First-principles data

HSE06 on r2SCAN geometries gives an O atom (bonded to 3 In and 1 Zn; 3.74 Å from the defect) at interstitial H (charge -1; as H on metal; nearest metals In at 1.8 Å, Zn at 2.0 Å, Ga at 2.9 Å, Ga at 3.0 Å and Ga at 3.2 Å) in amorphous InGaZnO4 (remark: such values missed their lab check; a learned potential made the glass; usually not the lowest form at this charge; includes a lasting rearrangement of the glass) a C_Q (e²qQ/h) of ¹⁷O of -2.60 MHz.